Calculated properties

Within DFT-PBE, a sheet of MoSe2 (remark: without LO-TO splitting) is found to have a top optical phonon of 343 cm-1.
Within DFT-PBE, Ba2SrTi3O9 in Pmm2, no. 25 (remark: without LO-TO splitting) is found to have a top optical phonon of 712 cm-1.
AlWN2 in P-6m2, no. 187 (cell parameters taken from VWN2) was studied in DFT-r2SCAN, where its density of states within about 0.4 eV of the Fermi level equals 0.337 states/eV per atom.
KLaHf2O6 in P4/mmm (at 3 GPa) was studied in r2SCAN+D3(BJ)-ATM (remark: without LO-TO splitting), where its top optical phonon equals 809 cm-1.